With r2SCAN+rVV10, we obtain for initially clean Al(100) after adsorption of 6.3 Br atoms per nm² (1.27 nm² slab cell) (remark: a rebuilt layer, which a real surface needn't reach) an average Bader charge on added Br atoms coordinated to 2 Al of -0.82 e and a d_Br-Al (avg.), added Br bound to 2 Al of 2.552 Å.
Calculations on bare InP(110) following chlorine adsorption, 10.9 × 10¹⁴ cm⁻² Cl added (1.47 nm² slab cell) with r2SCAN+rVV10 (remark: a rebuilt layer, which a real surface needn't reach) yield an average Bader charge on added Cl atoms coordinated to 2 In of -0.63 e and a d_Cl-In (avg.), added Cl bound to 2 In of 2.623 Å.
With r2SCAN+rVV10, we obtain for bare ZrN(100) following iodine adsorption, 1.2 × 10¹⁴ cm⁻² I added (0.84 nm² slab cell) an average Bader charge on added I atoms coordinated to 1 Zr of -0.72 e and a d_I-Zr (avg.), added I bound to 1 Zr of 2.908 Å.
Calculations on F-terminated bixbyite Y2O3(111) (fluorinated, 3.1 bridging F nm⁻²) with an additional 4.1 HF nm⁻² adsorbed (1.94 nm² slab cell) with r2SCAN+rVV10 (remark: a rebuilt layer, which a real surface needn't reach) yield an average Bader charge on added H atoms coordinated to 1 O of 0.57 e and a d_H-O (avg.), added H bound to 1 O of 0.963 Å.
Calculations on initially bare β-Si3N4(10-10), after adsorbing 3.0 HBr per nm² (1.32 nm² cell) with r2SCAN+rVV10 (remark: a rebuilt layer, which a real surface needn't reach) yield an average Bader charge on added Br atoms coordinated to 1 Si of -0.73 e and a d_Br-Si (avg.), added Br bound to 1 Si of 2.222 Å.
Calculations on hydroxylated monoclinic ZrO2(001), with 7.5 bridging OH per nm², after replacing 5.6 OH per nm² by Cl (1.07 nm² cell) with r2SCAN+rVV10 yield an average Bader charge on added Cl atoms coordinated to 2 Zr of -0.69 e and a d_Cl-Zr (avg.), added Cl bound to 2 Zr of 2.633 Å.
Calculations on a rearranged form of fluorinated α-Al2O3(1-102), with terminal F and bridging F, after adsorbing 1.6 HF per nm² (1.22 nm² slab cell) with r2SCAN+rVV10 (remark: a rebuilt layer, which a real surface needn't reach) yield an average Bader charge on added F atoms coordinated to 1 Al of -0.87 e and a d_F-Al (avg.), added F bound to 1 Al of 1.629 Å.
Calculations on initially bare NiSi(010), in the setting Pnma, whose b is the shortest axis, after adsorbing 28.3 O per nm² (1.13 nm² cell) with r2SCAN+rVV10 (remark: a rebuilt layer, which a real surface needn't reach; r2SCAN+rVV10's magnetism here may be an artefact; the starting surface has a lower form) yield an average Bader charge on added O atoms coordinated to 2 Si of -1.67 e and a d_O-Si (avg.), added O bound to 2 Si of 1.632 Å.
Calculations on initially bare (110)-oriented rutile GeO2 after replacement of 3.7 × 10¹⁴ O atoms/cm² with 2 Cl per atom removed (1.07 nm² slab cell) with r2SCAN+rVV10 (remark: sensitive to the slab's thickness) yield an average Bader charge on added Cl atoms coordinated to 2 Ge of -0.50 e and a d_Cl-Ge (avg.), added Cl bound to 2 Ge of 2.305 Å.
With r2SCAN+rVV10, we obtain for initially bare Rh(100), after adsorbing 13.9 N per nm² (1.15 nm² cell) (remark: a rebuilt layer, which a real surface needn't reach; its electronic state is in doubt; r2SCAN+rVV10's magnetism here may be an artefact) an average net charge from Bader analysis per added N atom coordinated by 5 Rh and located over 0.6 Å lower than at least one of them of -0.91 e and a mean length of the bonds from added N to its Rh neighbours (5 bonded, one or more over 0.6 Å higher than the N) of 1.997 Å.
Calculations on initially clean Si(111)-(2×2) adatom–rest-atom surface after adsorption of 1.3 Cl atoms per nm² (1.53 nm² slab cell) with r2SCAN+rVV10 yield an average Bader charge on added Cl atoms coordinated to 1 Si of -0.78 e and a d_Cl-Si (avg.), added Cl bound to 1 Si of 2.087 Å.
Calculations on Ge(111), with one H on each top Ge atom, after adsorbing 1.6 O per nm² (1.25 nm² cell) with r2SCAN+rVV10 yield a mean atomic charge (Bader) of added O coordinated by 1 Ge and 1 H atoms of -1.20 e, an O–Ge bond length averaged over added O with 1 Ge and 1 H neighbours of 1.807 Å and an average O–H bond distance of added O atoms bonded to 1 Ge and 1 H of 0.965 Å.
Calculations on bare TiN(100) following iodine adsorption, 2.8 × 10¹⁴ cm⁻² I added (0.71 nm² slab cell) with r2SCAN+rVV10 yield an average Bader charge on added I atoms coordinated to 1 Ti of -0.57 e and a d_I-Ti (avg.), added I bound to 1 Ti of 2.713 Å.
With r2SCAN+rVV10, we obtain for AlN(10-10) with one OH on each top Al and one H on each top N, after adsorption of 8.6 HCl per nm² (0.93 nm² slab cell) (remark: a rebuilt layer, which a real surface needn't reach; the starting surface has a lower form) an average Bader charge on added Cl atoms coordinated to 1 Al of -0.83 e and a d_Cl-Al (avg.), added Cl bound to 1 Al of 2.276 Å.
Calculations on CoSi2(111) with an Si-Co-Si surface trilayer, originally bare, with an adsorbed N density of 16.4 atoms nm⁻² (1.10 nm² slab cell) with r2SCAN+rVV10 (remark: a rebuilt layer, which a real surface needn't reach; r2SCAN+rVV10's magnetism here may be an artefact) yield an average Bader charge on added N atoms coordinated to 3 Si of -2.37 e and a d_N-Si (avg.), added N bound to 3 Si of 1.747 Å.
Calculations on the initially bare GaAs(110) surface at HBr coverage of 4.4 nm⁻² (1.35 nm² slab cell) with r2SCAN+rVV10 yield an average Bader charge on added H atoms coordinated to 1 As of -0.14 e and a d_H-As (avg.), added H bound to 1 As of 1.503 Å.
With r2SCAN+rVV10, we obtain for originally bare GaN(10-10) in which 6.1 N per nm² were replaced by 3 F apiece (0.99 nm² slab cell) (remark: a rebuilt layer, which a real surface needn't reach) an average Bader charge on added F atoms coordinated to 2 Ga of -0.75 e and a d_F-Ga (avg.), added F bound to 2 Ga of 1.943 Å.
With r2SCAN+rVV10, we obtain for initially clean Co(0001) after adsorption of 9.5 H atoms per nm² (0.63 nm² slab cell) an average net Bader charge of H adatoms in fcc hollows, each bound to 3 Co of -0.34 e and an avg. H-Co bond length (fcc hollow, added H bonded to 3 Co) of 1.734 Å.
Calculations on a rearranged form of bare C54-TiSi2(001), after adsorbing 0.6 F per nm² (1.57 nm² slab cell) with r2SCAN+rVV10 (remark: a rebuilt layer, which a real surface needn't reach) yield an average Bader charge on added F atoms coordinated to 2 Ti of -0.78 e and a d_F-Ti (avg.), added F bound to 2 Ti of 2.007 Å.
Calculations on initially bare tetragonal SrTiO3(001), TiO2-ended, after replacing 7.4 O per nm² by 2 F each (1.21 nm² cell) with r2SCAN+rVV10 (remark: a rebuilt layer, which a real surface needn't reach; the slab may be too thin) yield a mean atomic charge (Bader) of added F coordinated by 1 Sr and 1 Ti atoms of -0.73 e, a F–Sr bond length averaged over added F with 1 Sr and 1 Ti neighbours of 2.444 Å and an average F–Ti bond distance of added F atoms bonded to 1 Sr and 1 Ti of 1.889 Å.
Calculations on initially bare Ru(10-10), after adsorbing 17.4 Cl per nm² (0.92 nm² cell) with r2SCAN+rVV10 (remark: a rebuilt layer, which a real surface needn't reach; its electronic state is in doubt; r2SCAN+rVV10's magnetism here may be an artefact) yield an average Bader charge on added Cl atoms coordinated to 1 Ru of -0.40 e and a d_Cl-Ru (avg.), added Cl bound to 1 Ru of 2.265 Å.
With r2SCAN+rVV10, we obtain for initially clean monoclinic WO3(001) with 2.8 HF per nm² adsorbed (1.08 nm² slab cell) an average Bader charge on added H atoms coordinated to 1 O of 0.65 e and a d_H-O (avg.), added H bound to 1 O of 0.980 Å.
With r2SCAN+rVV10, we obtain for 4H-SiC(11-20) with 1.9 F per nm² adsorbed onto the initially bare surface (1.07 nm² slab cell) an average Bader charge on added F atoms coordinated to 1 Si of -0.88 e and a d_F-Si (avg.), added F bound to 1 Si of 1.595 Å.
With r2SCAN+rVV10, we obtain for diamond(100)-(2×1), with one H on each dimer atom, after adsorbing 7.9 O per nm² (1.01 nm² slab cell) a mean atomic charge (Bader) of added O coordinated by 1 C and 1 H atoms of -1.19 e, an O–C bond length averaged over added O with 1 C and 1 H neighbours of 1.414 Å and an average O–H bond distance of added O atoms bonded to 1 C and 1 H of 0.982 Å.